Calculated properties

r2SCAN predicts that orthorhombic Y-Zn-Ga compound Y<sub>2</sub>Zn<sub>3</sub>Ga (Pmm2) has a Drude plasma frequency of 4.96 eV, an RMS Fermi velocity of 5.80 ×10⁵ m/s, an electrical resistivity times electron MFP of 12.2 ×10⁻¹⁶ Ω m², a smallest intraband plasma frequency of 4.07 eV, a maximum plasma energy ħω_p of 6.09 eV and a ρλ product along the best axis of 7.85 ×10⁻¹⁶ Ω m².
r2SCAN+rVV10 predicts that BaSr2As6 (Cmmm) has a Drude plasma frequency of 3.96 eV, an RMS Fermi velocity of 7.29 ×10⁵ m/s, an electrical resistivity times electron MFP of 24.2 ×10⁻¹⁶ Ω m², a smallest intraband plasma frequency of 2.88 eV, a maximum plasma energy ħω_p of 5.36 eV and a ρλ product along the best axis of 14.5 ×10⁻¹⁶ Ω m².
r2SCAN gives monoclinic Ca-Mg-In compound Ca<sub>6</sub>MgIn<sub>3</sub> (P2<sub>1</sub>/m) a Drude plasma frequency of 1.72 eV, an RMS Fermi velocity of 3.01 ×10⁵ m/s, an electrical resistivity times electron MFP of 53.3 ×10⁻¹⁶ Ω m², a smallest intraband plasma frequency of 1.36 eV, a maximum plasma energy ħω_p of 1.93 eV and a ρλ product along the best axis of 43.6 ×10⁻¹⁶ Ω m².
r2SCAN predicts that cubic vanadium chromium ruthenium germanide VCrRuGe (F-43m) has a Drude plasma frequency of 3.32 eV, an RMS Fermi velocity of 3.60 ×10⁵ m/s, an electrical resistivity times electron MFP of 16.9 ×10⁻¹⁶ Ω m² and a transport spin polarisation of -99 %.
r2SCAN gives monoclinic Sc-Au-In compound ScAu<sub>6</sub>In (C2/m) a Drude plasma frequency of 4.80 eV, an RMS Fermi velocity of 7.08 ×10⁵ m/s, an electrical resistivity times electron MFP of 16.1 ×10⁻¹⁶ Ω m², a smallest intraband plasma frequency of 4.14 eV, a maximum plasma energy ħω_p of 5.13 eV and a ρλ product along the best axis of 14.2 ×10⁻¹⁶ Ω m².
r2SCAN predicts that monoclinic Sr-Ca-Ga compound SrCa<sub>2</sub>Ga<sub>2</sub> (C2/m) has a Drude plasma frequency of 2.48 eV, an RMS Fermi velocity of 3.66 ×10⁵ m/s, an electrical resistivity times electron MFP of 31.5 ×10⁻¹⁶ Ω m², a smallest intraband plasma frequency of 2.25 eV, a maximum plasma energy ħω_p of 2.83 eV and a ρλ product along the best axis of 24.3 ×10⁻¹⁶ Ω m².
r2SCAN gives hexagonal rhodium zinc arsenide Rh<sub>6</sub>ZnAs<sub>4</sub> (P-6m2) a Drude plasma frequency of 2.70 eV, an RMS Fermi velocity of 3.18 ×10⁵ m/s, an electrical resistivity times electron MFP of 23.9 ×10⁻¹⁶ Ω m², a smallest intraband plasma frequency of 2.39 eV, a maximum plasma energy ħω_p of 3.24 eV and a ρλ product along the best axis of 17.0 ×10⁻¹⁶ Ω m².
r2SCAN gives orthorhombic Pt-Au-Ga compound Pt<sub>3</sub>Au<sub>2</sub>Ga<sub>8</sub> (Cmmm) a Drude plasma frequency of 5.25 eV, an RMS Fermi velocity of 7.84 ×10⁵ m/s, an electrical resistivity times electron MFP of 15.1 ×10⁻¹⁶ Ω m², a smallest intraband plasma frequency of 4.76 eV, a maximum plasma energy ħω_p of 5.58 eV and a ρλ product along the best axis of 13.4 ×10⁻¹⁶ Ω m².
r2SCAN predicts that hexagonal Mg-Rh compound MgRh<sub>2</sub> (P6<sub>3</sub>/mmc) has a Drude plasma frequency of 4.81 eV, an RMS Fermi velocity of 4.70 ×10⁵ m/s, an electrical resistivity times electron MFP of 10.8 ×10⁻¹⁶ Ω m², a smallest intraband plasma frequency of 3.36 eV, a maximum plasma energy ħω_p of 5.39 eV and a ρλ product along the best axis of 9.24 ×10⁻¹⁶ Ω m².
r2SCAN predicts that hexagonal Mg-Ti compound MgTi<sub>3</sub> (P-6m2) has a Drude plasma frequency of 2.73 eV, an RMS Fermi velocity of 2.45 ×10⁵ m/s, an electrical resistivity times electron MFP of 17.4 ×10⁻¹⁶ Ω m², a smallest intraband plasma frequency of 1.87 eV, a maximum plasma energy ħω_p of 3.07 eV and a ρλ product along the best axis of 14.0 ×10⁻¹⁶ Ω m².
r2SCAN gives hexagonal La-Mg-Ag compound LaMg<sub>3</sub>Ag<sub>2</sub> (P6/mmm) a Drude plasma frequency of 4.65 eV, an RMS Fermi velocity of 5.37 ×10⁵ m/s, an electrical resistivity times electron MFP of 13.1 ×10⁻¹⁶ Ω m², a smallest intraband plasma frequency of 3.94 eV, a maximum plasma energy ħω_p of 5.81 eV and a ρλ product along the best axis of 9.05 ×10⁻¹⁶ Ω m².
r2SCAN gives hexagonal La-Mg-Ga compound LaMg<sub>2</sub>Ga<sub>6</sub> (P6/mmm) a Drude plasma frequency of 3.77 eV, an RMS Fermi velocity of 5.70 ×10⁵ m/s, an electrical resistivity times electron MFP of 20.6 ×10⁻¹⁶ Ω m², a smallest intraband plasma frequency of 2.86 eV, a maximum plasma energy ħω_p of 5.12 eV and a ρλ product along the best axis of 11.4 ×10⁻¹⁶ Ω m².
r2SCAN gives cubic cesium silver palladium fluoride Cs<sub>2</sub>AgPdF<sub>6</sub> (Fm-3m) a Drude plasma frequency of 1.78 eV, an RMS Fermi velocity of 3.79 ×10⁵ m/s, an electrical resistivity times electron MFP of 61.1 ×10⁻¹⁶ Ω m² and a transport spin polarisation of 100 %.
r2SCAN gives orthorhombic Y-Ga-Al compound YGa<sub>6</sub>Al<sub>5</sub> (Cmmm) a Drude plasma frequency of 7.02 eV, an RMS Fermi velocity of 9.53 ×10⁵ m/s, an electrical resistivity times electron MFP of 10.2 ×10⁻¹⁶ Ω m², a smallest intraband plasma frequency of 6.71 eV, a maximum plasma energy ħω_p of 7.27 eV and a ρλ product along the best axis of 9.63 ×10⁻¹⁶ Ω m².
r2SCAN predicts that monoclinic Zr-Pd-Pt compound Zr<sub>2</sub>Pd<sub>3</sub>Pt<sub>4</sub> (C2/m) has a Drude plasma frequency of 3.23 eV, an RMS Fermi velocity of 3.51 ×10⁵ m/s, an electrical resistivity times electron MFP of 18.8 ×10⁻¹⁶ Ω m², a smallest intraband plasma frequency of 2.91 eV, a maximum plasma energy ħω_p of 3.51 eV and a ρλ product along the best axis of 16.4 ×10⁻¹⁶ Ω m².
r2SCAN predicts that monoclinic Hf-Co-Ni compound Hf<sub>2</sub>CoNi<sub>6</sub> (C2/m) has a Drude plasma frequency of 3.41 eV, an RMS Fermi velocity of 2.71 ×10⁵ m/s, an electrical resistivity times electron MFP of 12.7 ×10⁻¹⁶ Ω m², a smallest intraband plasma frequency of 3.21 eV, a maximum plasma energy ħω_p of 3.69 eV and a ρλ product along the best axis of 11.1 ×10⁻¹⁶ Ω m².
r2SCAN predicts that Sc2Ti4Ga3N3 (C2/c) has a Drude plasma frequency of 2.61 eV, an RMS Fermi velocity of 3.06 ×10⁵ m/s, an electrical resistivity times electron MFP of 23.5 ×10⁻¹⁶ Ω m², a smallest intraband plasma frequency of 1.55 eV, a maximum plasma energy ħω_p of 3.20 eV and a ρλ product along the best axis of 16.2 ×10⁻¹⁶ Ω m².
r2SCAN predicts that orthorhombic strontium lanthanum palladium germanide SrLa<sub>2</sub>Pd<sub>4</sub>Ge<sub>4</sub> (Immm) has a Drude plasma frequency of 3.54 eV, an RMS Fermi velocity of 4.00 ×10⁵ m/s, an electrical resistivity times electron MFP of 16.8 ×10⁻¹⁶ Ω m², a smallest intraband plasma frequency of 2.81 eV, a maximum plasma energy ħω_p of 3.90 eV and a ρλ product along the best axis of 13.2 ×10⁻¹⁶ Ω m².
r2SCAN predicts that tetragonal lanthanum ruthenium iridium phosphide La<sub>2</sub>RuIr<sub>3</sub>P<sub>4</sub> (P-4m2) has a Drude plasma frequency of 3.54 eV, an RMS Fermi velocity of 4.62 ×10⁵ m/s, an electrical resistivity times electron MFP of 19.2 ×10⁻¹⁶ Ω m², a smallest intraband plasma frequency of 2.14 eV, a maximum plasma energy ħω_p of 4.06 eV and a ρλ product along the best axis of 14.6 ×10⁻¹⁶ Ω m².
r2SCAN gives orthorhombic Ba-Zn compound Ba<sub>3</sub>Zn<sub>11</sub> (Immm) a Drude plasma frequency of 3.71 eV, an RMS Fermi velocity of 4.96 ×10⁵ m/s, an electrical resistivity times electron MFP of 19.7 ×10⁻¹⁶ Ω m², a smallest intraband plasma frequency of 3.17 eV, a maximum plasma energy ħω_p of 4.00 eV and a ρλ product along the best axis of 15.8 ×10⁻¹⁶ Ω m².
r2SCAN+U predicts that Mn3YRa4O12 (No. 166) has a Drude plasma frequency of 0.76 eV, an RMS Fermi velocity of 0.67 ×10⁵ m/s, an electrical resistivity times electron MFP of 66.9 ×10⁻¹⁶ Ω m², a smallest intraband plasma frequency of 0.63 eV, a maximum plasma energy ħω_p of 0.81 eV and a ρλ product along the best axis of 61.1 ×10⁻¹⁶ Ω m².
r2SCAN gives cubic radium lutetium rhenium oxide Ra<sub>2</sub>LuReO<sub>6</sub> (Fm-3m) a Drude plasma frequency of 1.33 eV, an RMS Fermi velocity of 1.39 ×10⁵ m/s and an electrical resistivity times electron MFP of 52.0 ×10⁻¹⁶ Ω m².
r2SCAN gives orthorhombic Sc-Co-Al compound ScCo<sub>2</sub>Al<sub>10</sub> (Cmcm) a Drude plasma frequency of 2.51 eV, an RMS Fermi velocity of 3.23 ×10⁵ m/s, an electrical resistivity times electron MFP of 28.4 ×10⁻¹⁶ Ω m², a smallest intraband plasma frequency of 2.02 eV, a maximum plasma energy ħω_p of 2.76 eV and a ρλ product along the best axis of 23.0 ×10⁻¹⁶ Ω m².
r2SCAN predicts that orthorhombic La-Zn-Al compound La<sub>3</sub>Zn<sub>9</sub>Al<sub>2</sub> (Immm) has a Drude plasma frequency of 3.33 eV, an RMS Fermi velocity of 4.17 ×10⁵ m/s, an electrical resistivity times electron MFP of 20.9 ×10⁻¹⁶ Ω m², a smallest intraband plasma frequency of 2.47 eV, a maximum plasma energy ħω_p of 4.11 eV and a ρλ product along the best axis of 14.3 ×10⁻¹⁶ Ω m².